DFT results

Calculations on AgAlSeS (I2$_1$2$_1$2$_1$) with MS2 yield an energy of mixing from AgAlSe2 and AgAlS2 in the I-42d structure of 4.648 meV/atom.